an O vacancy near the interface of amorphous HfO2 on amorphous In3GaZn2O8, 2.9 Å into the amorphous In3GaZn2O8 from interface 1, total charge 0, reaction: the O vacancy + H2 → 2 H on its cations / r2SCAN + harmonic transition-state theory (remark: one path at one site in one model; only H's modes are counted; no tunnelling; not checked against measurements) / KIE (kH/kD) of the reverse reaction at 125 °C 2.0 / KIE (kH/kD) of the reverse reaction at 400 °C 1.6
threefold-coordinated Si atom bonded to two Si and one O, close to the interface of HfO2/SiO2 on Si(001), 0.5 Å into the Si from interface 4, the lower (001) face of Si against SiO2, total charge +1, reaction: Si-H + H on an anion → bare Si + H2 / r2SCAN + harmonic transition-state theory (remark: one path at one site in one model; only H's modes are counted; no tunnelling; the same calculation in HSE06 missed its lab check) / KIE (kH/kD) of the reverse reaction at 125 °C 2.9 / KIE (kH/kD) of the reverse reaction at 400 °C 2.3
vacant N site near the junction of Si3N4 with the (001) surface of Si, 0.3 Å into the amorphous Si3N4 from interface 1, total charge +1, reaction: among the atoms of the N vacancy + H2, a step that breaks H-H and forms Si-H, Si-N and Si-H / r2SCAN + harmonic transition-state theory (remark: one path at one site in one model; a more direct path may be much lower; only H's modes are counted; no tunnelling; not checked against measurements) / KIE (kH/kD) of the reverse reaction at 125 °C 1.8 / KIE (kH/kD) of the reverse reaction at 400 °C 1.4
oxygen vacancy (V_O) close to the interface between amorphous HfO2 and amorphous InGaZn4O7, 0.8 Å into the amorphous HfO2 from interface 2, total charge 0, reaction: the O vacancy + H2 → 2 H on its cations / r2SCAN + harmonic transition-state theory (remark: one path at one site in one model; only H's modes are counted, with one too many at the saddle; no tunnelling; not checked against measurements) / KIE (kH/kD) of the reverse reaction at 125 °C 1.5 / KIE (kH/kD) of the reverse reaction at 400 °C 1.2
regular Ge–Ge pair bond in the near-interface region of GeO2 on Ge(001), 1.1 Å into the Ge from interface 1, total charge +1, reaction: Ge-H-Ge → Ge-Ge + H on a nearby anion / r2SCAN + harmonic transition-state theory (remark: one path at one site in one model; more than one step, with one saddle converged; the products have a lower arrangement; only H's modes are counted; no tunnelling; not checked against measurements) / KIE (kH/kD) of the reverse reaction at 125 °C 5.2 / KIE (kH/kD) of the reverse reaction at 400 °C 2.6
ordinary oxygen site in the vicinity of the interface of amorphous Al2O3 on amorphous InGaZnO4, 1.4 Å into the amorphous Al2O3 from interface 2, total charge +1, reaction: among the atoms of O-H, a step that breaks In-O, In-O, In-O, Zn-O, O-Al, O-H, Al-O and Al-O and forms In-O, In-O, In-O, O-Al, O-Al and O-H / r2SCAN + harmonic transition-state theory (remark: one path at one site in one model; a more direct path may be much lower; may include a change elsewhere in the stack; an end point may not be fully relaxed; the products have a lower arrangement; only H's modes are counted; no tunnelling; not checked against measurements) / KIE (kH/kD) of the reverse reaction at 125 °C 2.6 / KIE (kH/kD) of the reverse reaction at 400 °C 1.9